Computed values

When the etch step (*Si)3Si(OH) + HF(g) → (*Si)2SiF(OH) + *SiH (HF breaking the Si-Si back bond) on slab of Si(111) whose top-layer atoms are each capped with one H (1.15 nm² cell) is calculated with transition-state theory on r²SCAN+rVV10 (remark: this method missed its lab check on barriers), the log10 of the rate of crossing the barrier in s⁻¹ (from the gas at 1 Torr, per free site, 25 °C) is -19.7, the log10 of the rate of crossing the barrier in s⁻¹ (from the gas at 1 Torr, per free site, 250 °C) is -10.1, the log10 of the rate of crossing the barrier in s⁻¹ (from the gas at 1 Torr, per free site, 600 °C) is -4.9, the log10 of the rate constant of crossing the barrier in s⁻¹ (from the adsorbed state, 25 °C) is -17.3, the log10 of the rate constant of crossing the barrier in s⁻¹ (from the adsorbed state, 250 °C) is -4.9 and the log10 of the rate constant of crossing the barrier in s⁻¹ (from the adsorbed state, 600 °C) is 1.7.